r²SCAN+U predicts that orthorhombic ZnNiCrO(PO4)2 in #62 has a dNN(P–O) of 1.51 Å, a dNN(Cr–O) of 1.72 Å, a dNN(Ni–O) of 1.98 Å and a dNN(Zn–O) of 2.03 Å. r²SCAN+rVV10 gives hexagonal YScH2Br4 in #187 a dNN(Sc–H) of 2.14 Å, a dNN(Y–H) of 2.14 Å, a dNN(Sc–Br) of 2.80 Å and a dNN(Y–Br) of 2.89 Å. r²SCAN gives monoclinic Ca3(AsO4)2 in #12 a dNN(As–O) of 1.69 Å and a dNN(Ca–O) of 2.32 Å. r²SCAN+rVV10 gives trigonal GaCmI in #164 a nearest-neighbour Ga–Ga distance of 2.52 Å, a Ga–curium nearest-neighbor distance of 2.98 Å and a nearest-neighbour distance d(Cm–I) of 3.18 Å.